Computed values

## Er7Au2Te2 (space group C2/m)
r²SCAN+rVV10 results
K0: 70 GPa

## Cu2MgSiSe4 (space group Pmn21)
r²SCAN+rVV10 results
K0: 68 GPa